Computed values

Within DFT-PBEsol, Fe₇Sc₃B₂ in P6₃/mmc is found to have an electrical resistivity due to phonon scattering at room temperature along the least resistive direction of 27.96 μΩ·cm, an average phonon-limited current spin polarization of 57 %, a magnitude of the mean spin polarization P of the phonon-limited conductivity of 57 % and a highest spin polarisation of the phonon-limited conductivity along any direction of 81 %.
D88 Zr₅Si₃ was studied in DFT-r2SCAN, where its electrical resistivity due to phonon scattering at room temperature along the least resistive direction equals 25.52 μΩ·cm.
Within DFT-r2SCAN, Ti₆C₅ in C2/m is found to have an electrical resistivity due to phonon scattering at room temperature along the least resistive direction of 14.23 μΩ·cm.
Within DFT-PBEsol, YCa₂O₃ in Immm is found to have an electrical resistivity due to phonon scattering at room temperature along the least resistive direction of 17.73 μΩ·cm, a ratio of the largest to the smallest principal resistivity of 1.12, a phonon-limited electrical resistivity at 77 K from the Ziman formula of 1.07 μΩ·cm, a temperature coefficient of the phonon-limited resistivity at room temperature of 0.437 % per K, a Drude relaxation time at room temperature of 11.4 fs and a PBEsol plasma energy of 4.79 eV.
Within DFT-r2SCAN, Rh₂Tb₂Ge in C2/c is found to have an electrical resistivity due to phonon scattering at room temperature along the least resistive direction of 65.49 μΩ·cm.
Within DFT-r2SCAN, SmNbB4 in Cmmm (spin-orbit: if heavy) is found to have an electrical resistivity due to phonon scattering at room temperature along the least resistive direction of 23.83 μΩ·cm, a ratio of the largest to the smallest principal resistivity of 1.48, a r2SCAN Ziman electron-phonon resistivity at 77 K, SOC-corrected where applicable of 2.37 μΩ·cm, a phonon-limited TCR at room temperature (r2SCAN, including any SOC correction) of 0.468 % per K, a τ_Drude (300 K, r2SCAN, SOC-corrected where applicable) of 26.3 fs and a plasma frequency ωp (r²SCAN, with any spin-orbit correction) of 2.51 eV.
eta2-CuAl in C2/m was studied in DFT-PBEsol, where its electrical resistivity due to phonon scattering at room temperature along the least resistive direction equals 4.00 μΩ·cm, its ratio of the largest to the smallest principal resistivity equals 1.54, its phonon-limited electrical resistivity at 77 K from the Ziman formula equals 0.57 μΩ·cm, its temperature coefficient of the phonon-limited resistivity at room temperature equals 0.384 % per K, its Drude relaxation time at room temperature equals 22.7 fs and its PBEsol plasma energy equals 6.74 eV.
Within DFT-r2SCAN, RbY3S4 in P63/mmc is found to have an electrical resistivity due to phonon scattering at room temperature along the least resistive direction of 59.34 μΩ·cm.
Within DFT-r2SCAN, Cu₂BaGe in Pmmn is found to have an electrical resistivity due to phonon scattering at room temperature along the least resistive direction of 19.54 μΩ·cm.
Sc5Pd4Si6 in Immm was studied in DFT-PBEsol, where its electrical resistivity due to phonon scattering at room temperature along the least resistive direction equals 29.42 μΩ·cm, its ratio of the largest to the smallest principal resistivity equals 3.65, its phonon-limited electrical resistivity at 77 K from the Ziman formula equals 5.66 μΩ·cm, its temperature coefficient of the phonon-limited resistivity at room temperature equals 0.392 % per K, its Drude relaxation time at room temperature equals 20.2 fs and its PBEsol plasma energy equals 2.18 eV.
La3BiSe2 in P-3m1 was studied in DFT-r2SCAN, where its electrical resistivity due to phonon scattering at room temperature along the least resistive direction equals 42.74 μΩ·cm, its ratio of the largest to the smallest principal resistivity equals 1.36, its electrical resistivity due to phonon scattering at 77 K, calculated with Ziman's formula and the r2SCAN functional equals 9.37 μΩ·cm, its phonon-limited (1/ρ)(dρ/dT) at room temperature from r2SCAN equals 0.346 % per K, its Drude mean free time of electrons at room temperature from the r2SCAN functional equals 11.3 fs and its plasma energy ħω_p (r2SCAN) equals 3.04 eV.
GaMg₇ in Fm3̄m was studied in DFT-r2SCAN, where its electrical resistivity due to phonon scattering at room temperature along the least resistive direction equals 7.34 μΩ·cm.
Within DFT-PBEsol, TaZr₅C₆ in C2/m is found to have an electrical resistivity due to phonon scattering at room temperature along the least resistive direction of 16.06 μΩ·cm, a ratio of the largest to the smallest principal resistivity of 1.06, a phonon-limited electrical resistivity at 77 K from the Ziman formula of 1.16 μΩ·cm, a temperature coefficient of the phonon-limited resistivity at room temperature of 0.499 % per K, a Drude relaxation time at room temperature of 15.2 fs and a PBEsol plasma energy of 4.41 eV.
Within DFT-PBEsol, Co₈FeZr₃ in P4̄m2 is found to have an electrical resistivity due to phonon scattering at room temperature along the least resistive direction of 52.48 μΩ·cm, an average phonon-limited current spin polarization of 70 %, a magnitude of the mean spin polarization P of the phonon-limited conductivity of 70 % and a highest spin polarisation of the phonon-limited conductivity along any direction of 71 %.
Within DFT-r2SCAN, zirconium sulfocarbide MAX phase is found to have an electrical resistivity due to phonon scattering at room temperature along the least resistive direction of 13.27 μΩ·cm.
La2Rh4In3 in Cmce was studied in DFT-r2SCAN, where its electrical resistivity due to phonon scattering at room temperature along the least resistive direction equals 71.26 μΩ·cm.
Fe5Ni2 in I4/mmm was studied in DFT-PBEsol, where its electrical resistivity due to phonon scattering at room temperature along the least resistive direction equals 5.86 μΩ·cm, its average phonon-limited current spin polarization equals 80 %, its magnitude of the mean spin polarization P of the phonon-limited conductivity equals 80 % and its highest spin polarisation of the phonon-limited conductivity along any direction equals 91 %.
TcNbZr in I4mm was studied in DFT-PBEsol, where its electrical resistivity due to phonon scattering at room temperature along the least resistive direction equals 7.96 μΩ·cm, its ratio of the largest to the smallest principal resistivity equals 2.13, its phonon-limited electrical resistivity at 77 K from the Ziman formula equals 1.27 μΩ·cm, its temperature coefficient of the phonon-limited resistivity at room temperature equals 0.371 % per K, its Drude relaxation time at room temperature equals 14.8 fs and its PBEsol plasma energy equals 5.85 eV.
thorium digermanide (ThGe₂) in Cmmm was studied in DFT-PBEsol, where its electrical resistivity due to phonon scattering at room temperature along the least resistive direction equals 27.26 μΩ·cm, its ratio of the largest to the smallest principal resistivity equals 2.72, its phonon-limited electrical resistivity at 77 K from the Ziman formula equals 7.81 μΩ·cm, its temperature coefficient of the phonon-limited resistivity at room temperature equals 0.348 % per K, its Drude relaxation time at room temperature equals 10.7 fs and its PBEsol plasma energy equals 3.40 eV.
Within DFT-r2SCAN, In₂Ag₃K in Cmcm is found to have an electrical resistivity due to phonon scattering at room temperature along the least resistive direction of 18.84 μΩ·cm.
RbGa7 in R-3m was studied in DFT-r2SCAN, where its electrical resistivity due to phonon scattering at room temperature along the least resistive direction equals 77.49 μΩ·cm.
In₅Cd₂Mg₅ in C2/m was studied in DFT-r2SCAN, where its electrical resistivity due to phonon scattering at room temperature along the least resistive direction equals 12.64 μΩ·cm.
Mg₄Sr₃Ge₄ in Immm was studied in DFT-PBEsol, where its electrical resistivity due to phonon scattering at room temperature along the least resistive direction equals 58.41 μΩ·cm, its ratio of the largest to the smallest principal resistivity equals 5.33, its phonon-limited electrical resistivity at 77 K from the Ziman formula equals 18.15 μΩ·cm, its temperature coefficient of the phonon-limited resistivity at room temperature equals 0.356 % per K, its Drude relaxation time at room temperature equals 18.0 fs and its PBEsol plasma energy equals 1.61 eV.
CuBa₂Li in P6₃/mmc was studied in DFT-PBEsol, where its electrical resistivity due to phonon scattering at room temperature along the least resistive direction equals 59.09 μΩ·cm, its ratio of the largest to the smallest principal resistivity equals 1.43, its phonon-limited electrical resistivity at 77 K from the Ziman formula equals 14.47 μΩ·cm, its temperature coefficient of the phonon-limited resistivity at room temperature equals 0.345 % per K, its Drude relaxation time at room temperature equals 18.9 fs and its PBEsol plasma energy equals 1.99 eV.
Within DFT-r2SCAN, Sc₅Se₇ in C2/m is found to have an electrical resistivity due to phonon scattering at room temperature along the least resistive direction of 46.35 μΩ·cm.
Zr₃SiC in Cmcm was studied in DFT-r2SCAN, where its electrical resistivity due to phonon scattering at room temperature along the least resistive direction equals 18.52 μΩ·cm.
Within DFT-PBEsol, GaCo₅Mn₆ in Cmmm is found to have an electrical resistivity due to phonon scattering at room temperature along the least resistive direction of 22.41 μΩ·cm.
Within DFT-PBEsol, Sc₄S₃ in Cmmm is found to have an electrical resistivity due to phonon scattering at room temperature along the least resistive direction of 29.16 μΩ·cm, a ratio of the largest to the smallest principal resistivity of 2.36, a phonon-limited electrical resistivity at 77 K from the Ziman formula of 4.52 μΩ·cm, a temperature coefficient of the phonon-limited resistivity at room temperature of 0.387 % per K, a Drude relaxation time at room temperature of 14.5 fs and a PBEsol plasma energy of 2.92 eV.
Pd₄Ba₃As₄ in C2/m was studied in DFT-PBEsol, where its electrical resistivity due to phonon scattering at room temperature along the least resistive direction equals 83.47 μΩ·cm, its ratio of the largest to the smallest principal resistivity equals 1.98, its phonon-limited electrical resistivity at 77 K from the Ziman formula equals 26.15 μΩ·cm, its temperature coefficient of the phonon-limited resistivity at room temperature equals 0.341 % per K, its Drude relaxation time at room temperature equals 4.7 fs and its PBEsol plasma energy equals 3.00 eV.
Y3Mg2Ru in P4/mmm (spin-orbit: if heavy) was studied in DFT-r2SCAN, where its electrical resistivity due to phonon scattering at room temperature along the least resistive direction equals 27.57 μΩ·cm, its ratio of the largest to the smallest principal resistivity equals 1.17, its r2SCAN Ziman electron-phonon resistivity at 77 K, SOC-corrected where applicable equals 5.09 μΩ·cm, its phonon-limited TCR at room temperature (r2SCAN, including any SOC correction) equals 0.355 % per K, its τ_Drude (300 K, r2SCAN, SOC-corrected where applicable) equals 16.7 fs and its plasma frequency ωp (r²SCAN, with any spin-orbit correction) equals 3.18 eV.
Within DFT-PBEsol, ordered Ta₀.₅Nb₀.₅C in R3̄m is found to have an electrical resistivity due to phonon scattering at room temperature along the least resistive direction of 16.72 μΩ·cm, a ratio of the largest to the smallest principal resistivity of 1.11, a phonon-limited electrical resistivity at 77 K from the Ziman formula of 2.11 μΩ·cm, a temperature coefficient of the phonon-limited resistivity at room temperature of 0.413 % per K, a Drude relaxation time at room temperature of 5.4 fs and a PBEsol plasma energy of 7.27 eV.
NbInS₂ in P6̄m2 was studied in DFT-PBEsol, where its electrical resistivity due to phonon scattering at room temperature along the least resistive direction equals 51.05 μΩ·cm, its ratio of the largest to the smallest principal resistivity equals 1.14, its phonon-limited electrical resistivity at 77 K from the Ziman formula equals 10.63 μΩ·cm, its temperature coefficient of the phonon-limited resistivity at room temperature equals 0.362 % per K, its Drude relaxation time at room temperature equals 10.4 fs and its PBEsol plasma energy equals 2.90 eV.